Calculated properties

r2SCAN predicts that BeZnSe<sub>2</sub> [P-4m2] (uniaxial strain ε = +2% along [001]) has an E(ε) − E(0) of 1.805 meV atom⁻¹ and an applied uniaxial stress (σ > 0 for tension) of 1.513 GPa.
rigid-ion Morse (force field) predicts that Mg<sub>6</sub>TiO<sub>8</sub> [Fm-3m] (uniaxial strain ε = +0.75% along [001]) has an E(ε) − E(0) of 0.303 meV atom⁻¹ and an applied uniaxial stress (σ > 0 for tension) of 1.239 GPa.
LDA gives AuS [C2/m] (-0.75% biaxial strain parallel to (100)) (remark: doubtful: it relaxed to a cell whose proportions differ from the given one's by over 8%) an E(ε) − E(0) of 0.501 meV atom⁻¹ and a mean in-plane normal stress in the tension-positive convention of -0.519 GPa.
MACE-MPA-0 (machine-learned potential) predicts that kagome FeGe (-1.5% biaxial strain parallel to (10-10)) has an E(ε) − E(0) of 5.678 meV atom⁻¹ and a mean in-plane normal stress in the tension-positive convention of -4.435 GPa.
optPBE-vdW predicts that PtSSe [C2/m] (+1.2% biaxial strain parallel to (100)) has an E(ε) − E(0) of 3.247 meV atom⁻¹ and a mean in-plane normal stress in the tension-positive convention of 1.954 GPa.
PET-OMat-S (machine-learned potential) gives ordered AlP<sub>0.75</sub>As<sub>0.25</sub> [R3m] (-1.5% biaxial strain parallel to (0001)) an E(ε) − E(0) of 5.426 meV atom⁻¹ and a mean in-plane normal stress in the tension-positive convention of -2.749 GPa.
MACE-MPA-0 (machine-learned potential) predicts that gupeiite (Fe<sub>3</sub>Si) (uniaxial strain ε = -3.6% along [110]) has an E(ε) − E(0) of 10.47 meV atom⁻¹ and an applied uniaxial stress (σ > 0 for tension) of -7.818 GPa.
PBEsol predicts that gamma-WO<sub>3</sub> (uniaxially strained by -3% along [100], zero transverse strain) has an E(ε) − E(0) of 2.014 meV atom⁻¹ and an applied uniaxial stress (σ > 0 for tension) of -1.379 GPa.
Vashishta (force field) predicts that α-quartz SiO<sub>2</sub> (+2% biaxial strain parallel to (0001)) has an E(ε) − E(0) of 2.292 meV atom⁻¹ and a mean in-plane normal stress in the tension-positive convention of 1.417 GPa.
LAK gives Al<sub>6</sub>N<sub>5</sub>P [P31m] (-1.2% biaxial strain parallel to (0001)) an E(ε) − E(0) of 4.706 meV atom⁻¹ and a mean in-plane normal stress in the tension-positive convention of -5.169 GPa.
LDA predicts that zinc-blende CdTe [F-43m] (+2.25% shear strain between [110] and [001]) has an E(ε) − E(0) of 1.145 meV atom⁻¹ and a shear component of the stress tensor of 0.500 GPa.
LDA predicts that rock-salt ZnO [Fm-3m] (+1.8% shear strain between [110] and [001]) has an E(ε) − E(0) of 0.857 meV atom⁻¹ and a shear component of the stress tensor of 1.639 GPa.